Computed values

At the r2SCAN level, HfTiN2S [I4mm] shows a m_h* (harmonic average over directions) of 0.589 m0.

At the r²SCANh level, RbCd₄P₂As [R3̄m] (under biaxial strain of +1.5% in the (0001) plane) shows a mean atomic volume of 26.4 Å^3/atom.

At the PBEsol+DMFT level, CrPb₄ [Im3̄m] (remark: not the ground state) shows a calculated band gap E_g of 0.00 eV.

According to TM, Sc₃Ni₂Zn [P4/mmm] has a mean atomic volume of 16.3 Å^3/atom.